Computed values

BiCd2Br2 in P21/c by r2SCAN+D4 => shear modulus 8 GPa, Young's modulus 23 GPa
Ba3Al4Sb2Si4O22 in P-3 by r2SCAN => shear modulus 39 GPa, Young's modulus 102 GPa
monoclinic Rb4Sr2ZrNbO7N in Pc by r2SCAN+rVV10 => shear modulus 43 GPa, Young's modulus 107 GPa
tetragonal LiBaMgGaSiN4 in I-4 by r2SCAN => shear modulus 70 GPa, Young's modulus 174 GPa
monoclinic BeInAlSiN4 in Pc by r2SCAN => shear modulus 120 GPa, Young's modulus 299 GPa
MoO3 in P2/c by r2SCAN => shear modulus 41 GPa, Young's modulus 88 GPa
tetragonal ZnAl2SnAs4 in I-4 by r2SCAN+rVV10 => shear modulus 40 GPa, Young's modulus 101 GPa
K2MgGeS4 in Fddd by r2SCAN+rVV10 => shear modulus 9 GPa, Young's modulus 23 GPa
tetragonal Ba6Mg21Al2 in I4/mmm by r2SCAN => shear modulus 20 GPa, Young's modulus 47 GPa
orthorhombic KHf4Si6Te2 in Cmmm by r2SCAN+rVV10 => shear modulus 58 GPa, Young's modulus 142 GPa
Mg3Be4CdH16 in P-4 by r2SCAN => shear modulus 10 GPa, Young's modulus 23 GPa
monoclinic TiNbTe4 in C2/m by r2SCAN+D4 => shear modulus 21 GPa, Young's modulus 51 GPa